First-principles data

- HfNbIn (space group I4mm), (110) surface, 22.6 Å film: r²SCAN+D3(BJ) calculated band-gap energy 0.00 eV
- SrCuRhSb2 (space group P4/nmm, #129): PBEsol (remark: without LO-TO splitting) top zone-centre optical mode 217 cm⁻¹
- MgY2Se3 (space group I4/mmm), (100) surface, 7.9 Å film: mBEEF work function φ 3.26 eV
- Si4CGe3 (space group I-42m, #121), (100) surface, film 7.9 angstroms in thickness: HSE06 (remark: doubtful: it includes the strain energy of another functional's geometry) specific surface energy 1.51 J m⁻²
- CaMgSb2, (100) film, about 9 Å thick ({100} on the underlying tetragonal axes), with Zn for the outermost Mg: r2SCAN VBM depth below vacuum 4.29 eV
- Zr2Ti3NbN6 (space group Pm): r²SCAN+rVV10 density of states N(E) averaged over approximately E_F ± 0.4 eV 0.386 states/eV per atom
- Ga7P6Sb (space group R3m), neutral P vacancy (site 6 of 6), 42-atom cell, from the pure elements: r2SCAN formation energy E_f 3.62 eV
- RbCrVCl6, (11-20) slab, about 9 Å thick, with fluorine in place of the outermost chlorine: r2SCAN (remark: doubtful: the cells may differ in a second way, such as a distortion that only some of them made, so their differences needn't come from the stated change) VBM depth below vacuum 4.45 eV
- hexagonal boron nitride, two-dimensional crystal, number of layers: 3: rev-vdW-DF2 electron affinity 1.74 eV; vs experiment: BN (cubic, F-43m): electron affinity -0.3 eV
- H2CuSeO5 (space group P-1, #2), F(O) (site 5 of 5), 1/20 substitution: PBEsol cell parameter a 5.309 Å, b-axis length 5.455 Å, unit-cell parameter c 7.744 Å, avg. dopant–NN distance 1.906 Å, relative variation of the volume per atom 1.261 %
- Cr2Al (space group P-3m1, #164), (10-10) surface, film 14.1 angstroms in thickness: WC density of states N(E) averaged over approximately E_F ± 0.2 eV 0.895 states/eV per atom
- Ba2Zn (space group I4/mmm), (110) surface, 11.5 Å film: LDA density of states N(E) averaged over approximately E_F ± 0.2 eV 0.949 states/eV per atom
- InAlN2 (space group P3m1, #156), neutral Al(In), relative to the pure elements, supercell of 36 atoms: WC (remark: doubtful: it includes the strain energy of another functional's geometry) formation energy E_f -3.31 eV
- VIrCoAl (space group F-43m): SevenNet-0 (machine-learned potential) volume per atom 13.2 Å^3/atom
- V3SiC (space group Pnma), (001) surface, 22.2 Å film: r2SCAN average distance from each atom to its closest neighbor 2.085 Å, separation of the film's two opposite outermost atomic planes 21.04 Å, min. internuclear distance 1.916 Å
- ZrVB4 (space group P6/mmm, #191), Nb(Zr), 1/4 substitution: r2SCAN density of states N(E) averaged over approximately E_F ± 0.4 eV 0.353 states/eV per atom
- RbLi2SbBr6 (space group R-3, #148), Sn(Sb), 1/4 substitution: r2SCAN total spin magnetic moment of the cell 1 Bohr magnetons, largest single-site spin moment (m_max) 0.273 Bohr magnetons
- Ti3Cu2O (space group P4132), Mn substituting for Cu, 1 in 8: TM density of states N(E) averaged over approximately E_F ± 0.4 eV 0.924 states/eV per atom, near-E_F spin polarization 2.36 %, total spin magnetic moment of the cell 0.632 Bohr magnetons, largest single-site spin moment (m_max) 2.804 Bohr magnetons
- molybdenum tetrabromide (space group C2/m, #12): rVV10 volume per atom 27.6 Å^3/atom
- La3RuIn (space group P63/mmc, #194): r2SCAN volume per atom 30.1 Å^3/atom
- Ta5Co (space group C2/m), (100) surface, 9.6 Å film: HSE12s net magnetic moment μ 0.41 μB per atom
- Cs2N3Br (space group P4/mbm, #127), neutral V(Cs), periodic cell with 24 atoms: r2SCAN mean radial displacement of the defect's first coordination shell (positive outward) 0.187 Å, maximum displacement of a host atom from its unrelaxed position 0.456 Å
- BaZnSn2 (space group Cmcm), (001) surface, 9.5 Å film: HSE06 calculated band-gap energy 0.00 eV
- iridium, (0001) slab, around 13 Å in thickness: r2SCAN calculated band-gap energy 0.00 eV
- NiAsO4 (space group I41md, #109): TPSS (remark: doubtful: it includes the strain energy of another functional's geometry) formation energy -0.98 eV atom⁻¹
- MgSc2Pd3 (space group P4/mmm, #123): MACE-MPA-0 (machine-learned potential) compression modulus 93 GPa
- Ca2Co5Ge4 (space group C2/m, #12): PBEsol mean nearest-neighbour (NN) distance of calcium for a coordination number of 11 3.127 Å
- molybdenum diphosphide (space group Cmc21, #36), As(P) (5-fold site), x_As = 4.17%: r2SCAN cell parameter a 3.166 Å, b-axis length 11.22 Å, unit-cell parameter c 5.018 Å, avg. dopant–NN distance 2.239 Å, relative variation of the volume per atom 0.654 %
- YNi2In (space group P63/mmc, #194), (10-10) surface, film 7.5 angstroms in thickness: r2SCAN specific surface energy 1.64 J m⁻²
- GeSiO4 (space group Cc, #9): MACE-MPA-0+D3(BJ) (machine-learned potential) volume per atom 14.8 Å^3/atom
- CoAsTe (space group P213, #198), (001) surface, film 8.9 angstroms in thickness: HSE06 average distance from each atom to its closest neighbor 2.374 Å, separation of the film's two opposite outermost atomic planes 7.505 Å, min. internuclear distance 2.275 Å
- Ti4Co4Cu4Ga2AlIn (space group I-42m): PBEsol volume per atom 12.9 Å^3/atom